Formula, System, Functional, Remark, log10(k/s⁻¹) from the adsorbed state at 250 °C
F-terminated amorphous HfO₂ (6.7 F nm⁻²), "reaction Hf(MeCp)2Me(OMe) → Hf(MeCp)2(OMe)* + Me* (Hf(MeCp)2Me(OMe) = methoxo(methyl)bis(methylcyclopentadienyl)hafnium), 10 Pa gas pressure, 1.19 nm² cell", transition-state theory on ωB97M-V//r2SCAN+rVV10, r2SCAN+rVV10 missed its lab check on sticking probabilities; a lower path may exist; crowded by its periodic images; one patch of a glass that a learned potential made; the slab has a lower form, 3.4
methylated amorphous SiO₂ with 2.8 × 10¹⁴ Si-CH₃/cm² and 1.4 × 10¹⁴ OH/cm² (SiOCH model), "reaction O-[C3H9Si]* + Mn(iPr-amd)2 → O-Mn(iPr-amd)* + [C3H9Si]iPr-amd (Mn(iPr-amd)2 = bis(N,N'-diisopropylacetamidinato)manganese) at a full inhibitor layer of (dimethylamino)trimethylsilane (bound by SiMe3(NMe2) + H* → SiC3H9* + C2H7N; 0.7 per nm²), 10 Pa gas pressure, 1.45 nm² cell", transition-state theory on HSE06-D3(BJ)//r2SCAN+rVV10, not checked against measurements; one patch of a glass that a learned potential made; the slab may have a lower form; with estimated vibrations, -12.9